- Mo [Im-3m, no. 229], Ag randomly substituted for Mo, defect-to-lattice-site ratio 3.0:100, frozen ions, orientationally averaged: LDA + Kubo-Greenwood on PBEsol geometries residual resistivity 21.5 μΩ cm, residual resistivity per defect concentration 7.2 μΩ cm per % of sites
- Ru [P63/mmc, no. 194], Pt randomly substituted for Ru, defect-to-lattice-site ratio 12.0:100, frozen ions, orientationally averaged: PBEsol + Kubo-Greenwood residual resistivity 15.7 μΩ cm, residual resistivity per defect concentration 1.3 μΩ cm per % of sites